We ran PBEsol on orthorhombic Na3PAs2Cl2 in Fmm2, orthorhombic and found that its mass density is 2.827 g/cm³, its average nearest-neighbor distance is 2.520 angstrom, its a-axis length is 9.179 angstrom, its b is 12.93 angstrom, its lattice parameter c is 6.348 angstrom and its mean bond length between the Cl site and its 5 nearest neighbours is 2.816 angstrom.